gas-phase dissociative ionization e⁻ + SiF3(OMe) → SiF3⁺ + OCH3 + 2 e⁻ | r2SCAN-D4//ωB97X-D3(BJ) (remark: not checked against measurements) | thermochemical threshold energy at 0 K: 14.29 eV
amorphous indium-zinc oxide (1:2 In:Zn), O atom (bonded to 1 In and 3 Zn; 3.69 Å from the defect) at an O vacancy holding two H (charge 0; as two H on metals; the missing O was bonded to 2 In and 2 Zn; nearest metals Zn at 1.9 Å, In at 2.1 Å, In at 2.2 Å, Zn at 3.0 Å and Zn at 3.3 Å) | r²SCAN (remark: such values missed their lab check; a learned potential made the glass) | quadrupole coupling C_Q of ¹⁷O: -3.10 MHz | field-gradient asymmetry η: 0.21
O vacancy with added H near the amorphous SiO<sub>2</sub>/amorphous InGaZnO<sub>4</sub> interface (model 2), d<sub>int</sub> = 3.4 Å (in a-InGaZnO<sub>4</sub>, from interface #2) | HISS (remark: one site in one model; a metastable level in HSE06; the glass itself may hold the carrier; the passivant doesn't stay bonded at the defect; includes a wider rearrangement of the stack; its depth differs with its charge; the same calculation in HSE06 missed its lab check) | transition level above valence band of amorphous InGaZnO4 (+3/+2): 3.13 eV
alpha-silicon nitride (P31c, #159), interstitial Ta atom | HSE (remark: a lower state may be missing; this method missed its lab check on levels) | emission width at 300 K (electron capture at charge +2): 0.53 eV
Al<sub>3</sub>Ru<sub>2</sub> (I4/mmm, #139), interstitial O atom | RPBE (remark: not checked against measurements) | formation energy relative to that of O's most stable site (extreme Ru-rich limit, where a native defect costs no energy): 0.00 eV | formation energy relative to that of O's most stable site (extreme Al-rich limit, where a native defect costs no energy): 1.56 eV | formation energy relative to that of O's most stable site (chemical potentials midway between their two extremes): 0.52 eV
fluorinated α-Al2O3(0001), with 15.3 bridging F per nm², etch step *AlF3 + HCl(g) → *AlF3-Cl + H (on 1 O) (HCl splitting its H-Cl bond), 1.37 nm² cell | r2SCAN+rVV10 (remark: not checked against measurements; a lower path may exist; a surface atom is also pulled from its site) | activation barrier (from the adsorbed state): 4.48 eV | transition-state energy (relative to the separated reactants): 4.32 eV | overall barrier (largest rise from any state to a later one): 4.48 eV
CuCl2(001), ligand transfer Cl* + HCOOH → HCOO* + HCl, which hands HCOO to a top Cu atom (originally bonded to 4 Cl), 1.67 nm² cell | transition-state theory on RPBE//r2SCAN+rVV10 (remark: r2SCAN+rVV10 missed its lab check on barriers; a lower magnetic state may exist; its electronic state is in doubt; the saddle may be that of another motion) | log10 of the rate of crossing the barrier in s⁻¹ (from the gas at 1 Torr, per free site, 150 °C): -18.6 | log10 of the rate of crossing the barrier in s⁻¹ (from the gas at 1 Torr, per free site, 250 °C): -14.7 | log10 of the rate of crossing the barrier in s⁻¹ (from the gas at 1 Torr, per free site, 350 °C): -12.1
amorphous-phase InGaZnO<sub>4</sub>, O atom (bonded to 3 In and 1 Ga; 3.25 Å from the defect) at an O vacancy holding one H (charge -1; as H on metal; the missing O was bonded to 1 In, 2 Ga and 1 Zn; nearest metals Zn at 1.8 Å, Ga at 2.2 Å, Ga at 2.4 Å, In at 2.5 Å and Ga at 2.9 Å) | LAK on r2SCAN geometries (remark: such values missed their lab check; a learned potential made the glass; it may ionize in a larger cell; metals trap two of the electrons, and in HSE06 such forms are almost never as stable as charge +1; includes a lasting rearrangement of the glass) | quadrupole coupling C_Q of ¹⁷O: 3.40 MHz
gas-phase reaction MoCp2 + HOSiH2OSiH2OH → MoH(OSiH2OSiH2OH)Cp2, second reactant: a molecular model of a pair of neighbouring silanols; surface modeled: silica | ωB97M-V//ωB97X-D3(BJ) (remark: not checked against measurements; a proton relay through the neighboring OH wasn't searched, and can be far lower) | activation enthalpy at 298 K (from separated reactants, triplet path): 70.5 kJ/mol
wurtzite aluminum nitride, pair made of an interstitial H atom and a Ga-on-Al substitution, charge -1, atom: Ga with 4 N at 1.94 to 1.96 Å, part of the defect | r²SCAN | Bader charge of Ga (ground state): 1.59 e
Ca single atom on suspended monolayer h-BN with a single V_N defect | HSE06+rVV10 on r2SCAN+rVV10 geometries (remark: not checked against measurements) | barrier to pass through the sheet from where it lands (from above): 3.75 eV | barrier to pass through the sheet from where it lands (from below): 3.75 eV
the gas-phase ligand exchange TiI4 + Al(CH3)2Cl → TiClI3 + Al(CH3)2I | ωB97X-D3(BJ) | Ti-I distance (reacting bond in the first reactant): 2.49 Å | Ti-I Mayer bond order (reacting bond in the first reactant): 1.33 | Hirshfeld charge on the Ti in the first reactant: 0.17 e | Al-Cl distance (reacting bond in the second reactant): 2.11 Å | Al-Cl Mayer bond order (reacting bond in the second reactant): 1.14 | Hirshfeld charge on the Al in the second reactant: 0.58 e
CCCHCHCHCO* → CCHCHCHCC* + O* on Cu(111) | RPBE//rev-vdW-DF2 (remark: not checked against measurements) | reaction energy (each species adsorbed separately): 1.02 eV
gaseous Hf(SH)2, name: bis(sulfanyl)hafnium | ωB97M-V//ωB97X-D3(BJ) (remark: not checked against measurements) | vertical ionization energy: 7.64 eV | adiabatic ionization energy: 7.22 eV | vertical electron affinity: 1.02 eV | adiabatic electron affinity: 1.13 eV | anion vertical detachment energy: 1.20 eV
amorphous HfO2 with 6.7 F per nm², ligand transfer F* + AlH(CH3)2 → H* + AlF(CH3)2, which hands H to a top Hf atom (originally bonded to 5 F and 1 O), 1.19 nm² cell | r2SCAN+rVV10 (remark: not checked against measurements; one patch of a glass that a learned potential made; the surface is metastable, as it has a lower form) | adsorption energy before reaction (negative if bound): -2.01 eV | reaction energy (from the separated reactants to the separated products): 0.25 eV | reaction energy (from the separated reactants to the adsorbed products, before desorption): -1.49 eV | desorption energy of the gaseous product: 1.74 eV
polar Pca2₁ phase of Hf<sub>0.5</sub>Zr<sub>0.5</sub>O<sub>2</sub> with 6.25 cat.% Ge, film constrained in plane to the (111) net of the polar phase, biaxially strained by +2%, own lowest-energy orientation, alloy modeled by one Hf<sub>15</sub>Zr<sub>15</sub>Ge<sub>2</sub>O<sub>64</sub> SQS | GGA-PBEsol (remark: not checked against measurements) | energy relative to the polar Pca21 film: 0.0 meV per formula unit